Calculated properties

With r2SCAN+rVV10, we obtain for the (10-10) surface of CoPt2Ni3 (P-3m1, No. 164) (4.6-Å-thick slab) a work function of 5.04 eV.